Calculations on the reaction Ti(NMe2)4 → Ti(NMe2)3* + NMe2* (dissociative adsorption) on bare β-Si3N4(0001) (periodic cell with a 1.50 nm² cross section) with HSE06-D3(BJ)//r²SCAN+rVV10 (remark: r2SCAN+rVV10 missed its lab check on barriers; a lower path may exist; other bonds change too) yield a reverse activation barrier E_a,r of 2.08 eV. Calculations on the (Mg_{Al} + Zr_{Al}) complex in alpha-Al2O3 (ground-state configuration in each charge state) with HSE (remark: the supercell may bias an open shell's anisotropy; not checked against measurements) yield a lowest eigenvalue of the elastic dipole tensor in charge state -1, with the Fermi level at the VBM (positive for lattice expansion) of 18.8 eV, an intermediate principal value of the elastic dipole tensor (positive = expansive) for charge state -1, Fermi level at the VBM of 30.2 eV and an elastic dipole tensor, max. principal value (q = -1, E_F at VBM, > 0 for expansion) of 32.9 eV.